Calculations on an isolated Mo adatom on Co(0001) whose top layer contains Cu at a fraction of 1/4 with RPBE (remark: the same calculation in r2SCAN+rVV10 missed its lab check on metal adatoms; functionals disagree on its spin; the added element's arrangement is assumed) yield an E_ads (vs. isolated atom, negative = bound) of -3.505 eV. Calculations on one Ir atom adsorbed on two epitaxial Ir monolayers constrained to the in-plane lattice of their Ru(0001) substrate with r2SCAN+rVV10 (remark: this method missed its lab check on metal adatoms; the program warned about an electronic state; the added element's arrangement is assumed) yield an E_ads (vs. isolated atom, negative = bound) of -5.713 eV. Calculations on Si/NiSi(010) (single adatom, clean surface, Pnma setting with b shortest) with rev-vdW-DF2 (remark: not checked against measurements; the thin slab distorts; the surface is metastable, as it has a lower form) yield an E_ads (vs. isolated atom, negative = bound) of -5.141 eV. With r2SCAN+rVV10, we obtain for a single H adatom on Pt(111) (remark: not checked against measurements; the program warned about an electronic state) an E_ads (vs. isolated atom, negative = bound) of -2.919 eV. With rev-vdW-DF2, we obtain for a single germanium adatom on the hydrogen-terminated (111) surface of silicon (one hydrogen atom per top-layer atom) (remark: not checked against measurements; it has partly or wholly broken a bond of the surface) an E_ads (vs. isolated atom, negative = bound) of -2.025 eV. Calculations on a single Si adatom on θ-TaN(0001), with a full layer of NH in the places of the next N with r2SCAN+rVV10 (remark: not checked against measurements; the program warned about an electronic state; the slab's magnetism may be an artefact; an idealized termination) yield an E_ads (vs. isolated atom, negative = bound) of -4.726 eV. With r2SCAN+rVV10, we obtain for a single Al adatom on bare β-Mo2N(001) (remark: this method missed its lab check on metal adatoms; the slab's magnetism may be an artefact) an E_ads (vs. isolated atom, negative = bound) of -4.065 eV. Calculations on a single Ru adatom on Re(0001) with RPBE (remark: the same calculation in r2SCAN+rVV10 missed its lab check on metal adatoms) yield an E_ads (vs. isolated atom, negative = bound) of -5.161 eV. With PBEsol, we obtain for an isolated Cu adatom on W(110) whose top layer contains Pb at a fraction of 1/4 (remark: the same calculation in r2SCAN+rVV10 missed its lab check on metal adatoms; the added element's arrangement is assumed) an E_ads (vs. isolated atom, negative = bound) of -3.577 eV. With RPBE, we obtain for an O adatom on Pd(111) (remark: not checked against measurements; the slab's magnetism may be an artefact) an E_ads (vs. isolated atom, negative = bound) of -3.968 eV. With RPBE, we obtain for a Ru adatom on Rh(100) (remark: the same calculation in r2SCAN+rVV10 missed its lab check on metal adatoms; functionals disagree on its spin) an E_ads (vs. isolated atom, negative = bound) of -4.716 eV. With RPBE, we obtain for a single C adatom on bare TiC(100) (remark: not checked against measurements) an E_ads (vs. isolated atom, negative = bound) of -6.411 eV. Calculations on a W adatom on bare GaN(10-10) with rev-vdW-DF2 (remark: the same calculation in r2SCAN+rVV10 missed its lab check on metal adatoms; the adatom is metastable, as it's lower once it enters or rearranges the surface; functionals disagree on its spin) yield an E_ads (vs. isolated atom, negative = bound) of -4.961 eV. Calculations on the Mo monomer on monolayer MoSe2 with HSE06+D3(BJ)//r2SCAN+rVV10 (remark: the same calculation in r2SCAN+rVV10 missed its lab check on metal adatoms; functionals disagree on its spin) yield an E_ads (vs. isolated atom, negative = bound) of -1.256 eV. Calculations on an isolated Ru adatom on Ta(110) whose top layer contains Ga at a fraction of 1/4 with r2SCAN+rVV10 (remark: this method missed its lab check on metal adatoms; the added element's arrangement is assumed) yield an E_ads (vs. isolated atom, negative = bound) of -6.701 eV. Calculations on a single Mo adatom on Fe(100) with RPBE (remark: the same calculation in r2SCAN+rVV10 missed its lab check on metal adatoms) yield an E_ads (vs. isolated atom, negative = bound) of -3.968 eV. With r2SCAN+rVV10, we obtain for a single Ni adatom on Cu(111) under 1.5% of biaxial tension (remark: this method missed its lab check on metal adatoms) an E_ads (vs. isolated atom, negative = bound) of -3.142 eV. Calculations on a single Ni adatom on bare tetragonal W2N(001), of the β-Mo2N type with r2SCAN+rVV10 (remark: this method missed its lab check on metal adatoms; the adatom is metastable, as it's lower once it enters or rearranges the surface; the slab's magnetism may be an artefact; the surface is metastable, as it has a lower form) yield an E_ads (vs. isolated atom, negative = bound) of -4.498 eV. Calculations on a single Ru adatom on Ir(110) with RPBE (remark: the same calculation in r2SCAN+rVV10 missed its lab check on metal adatoms; functionals disagree on its spin) yield an E_ads (vs. isolated atom, negative = bound) of -5.361 eV. Calculations on a Cu adatom on Al(110) with RPBE (remark: the same calculation in r2SCAN+rVV10 missed its lab check on metal adatoms; the adatom is metastable, as it's lower once it enters or rearranges the surface) yield an E_ads (vs. isolated atom, negative = bound) of -3.191 eV. With r2SCAN+rVV10, we obtain for a Ni adatom on Ag(111) (remark: this method missed its lab check on metal adatoms) an E_ads (vs. isolated atom, negative = bound) of -2.611 eV. With rev-vdW-DF2, we obtain for an Ir adatom on bare TaC(100) (remark: the same calculation in r2SCAN+rVV10 missed its lab check on metal adatoms) an E_ads (vs. isolated atom, negative = bound) of -6.026 eV. Calculations on a single Cu adatom on Mo(110) with Pt in a quarter of its top layer with RPBE (remark: the same calculation in r2SCAN+rVV10 missed its lab check on metal adatoms; the added element's arrangement is assumed) yield an E_ads (vs. isolated atom, negative = bound) of -2.899 eV. Calculations on an Ir adatom on bare AlN(10-10) with HSE06+D3(BJ)//r2SCAN+rVV10 (remark: the same calculation in r2SCAN+rVV10 missed its lab check on metal adatoms) yield an E_ads (vs. isolated atom, negative = bound) of -3.740 eV. Calculations on a single Ni atom adsorbed on monolayer 1T-HfS2 with HSE06+D3(BJ)//r2SCAN+rVV10 (remark: the same calculation in r2SCAN+rVV10 missed its lab check on metal adatoms) yield an E_ads (vs. isolated atom, negative = bound) of -3.345 eV. Calculations on a single Cr adatom on monolayer MoS2 with r2SCAN+rVV10 (remark: this method missed its lab check on metal adatoms) yield an E_ads (vs. isolated atom, negative = bound) of -1.370 eV. With r2SCAN+rVV10, we obtain for a single Zn adatom on Ni(111) (remark: this method missed its lab check on metal adatoms) an E_ads (vs. isolated atom, negative = bound) of -1.862 eV. With PBEsol, we obtain for a Pt adatom on bare InP(110) (remark: the same calculation in r2SCAN+rVV10 missed its lab check on metal adatoms; the adatom is metastable, as it's lower once it enters or rearranges the surface) an E_ads (vs. isolated atom, negative = bound) of -5.531 eV.